Simulation summary

| Compound | Symmetry | Functional | Volume [Å3/atom] |
|---|---|---|---|
| ordered Mo2.5W0.5Pt | No. 12 | MACE-MPA-0 (machine-learned potential) | 15.7 |
| Pt3CuAl2 | P3m1 | OFR2 | 14.5 |
| Ti4MoAl3 | No. 139 | OFR2 | 15.7 |
| InSnSb | No. 186 | HSE06 | 29.8 |